Simulation summary

Compound	Space group	Case	Functional	Remark	Result
amorphous ternary oxide containing indium and zinc in a mole ratio of 1 to 5	-	O atom (neighbours Zn at 1.97 Å (which has 4 O), Zn at 2.01 Å (4 O), Zn at 2.01 Å (4 O), Zn at 2.10 Å (4 O); 2.02 Å from the defect) at an O vacancy (charge +2; the missing O was bonded to 4 Zn; nearest metals Zn at 1.9 Å, Zn at 2.0 Å, Zn at 2.1 Å, Zn at 2.9 Å and Zn at 3.3 Å), 1 eV broadening, energies calibrated against the measured ZnO peak	r2SCAN with half a core hole	not checked against measurements; a learned potential made the glass	O K-edge absorption intensity at the top of peak 1 of 3 (as a cross section) 1.38 Mb; O K-edge absorption cross section at the 2nd of 3 peaks 0.51 Mb; oxygen K-edge X-ray absorption cross section at peak 3 of 3 0.51 Mb
Hf-O scission by HO₂⁻(aq) (no O-O scission in the anion, HfO₂ modeled as the cluster Hf(OH)₃-OHf(OH)₃)	-	extra explicit waters: 3, etchant: 1 M, path: new group binds to the metal first	PBE0-D3(BJ)/SMD//B3LYP-D4	this method missed its lab check; the metal has fewer neighbors than in many solids, so may react far more easily than its film; the metal may hold too few waters; ωB97M-V's barriers on metals are below measured ones; forms with a further bridge, which can be much lower, were left out	effective activation Gibbs energy at 25 °C (maximum rise above the lowest preceding minimum, reactants included) 36.7 kJ mol⁻¹; per-bond log10 TST rate (rate in s⁻¹) for 1 M etchant at T = 25 °C 6.4
Cu	No. 225	random substitution of copper by rhenium, c = 12.0/100 per lattice site, no phonons, direction-averaged	r2SCAN + Kubo-Greenwood on PBEsol geometries	-	residual resistivity ρ_0 149 μΩ·cm; ρ_res/c (c = defect concentration) 12 μΩ cm per % of sites
reaction Rh(Cp)* → Rh* + (Cp)* on Rh(100)	-	-	harmonic transition-state theory on optB88-vdW//rev-vdW-DF2	the same calculation in rev-vdW-DF2 missed its lab check on barriers	log10 of the rate constant of the forward reaction in s⁻¹ at 200 °C 5.3; log10 of the rate constant of the forward reaction in s⁻¹ at 300 °C 6.4; log10 of the rate constant of the forward reaction in s⁻¹ at 400 °C 7.2; log10(k_rev/s⁻¹) at 300 °C, per site at unit coverages 3.1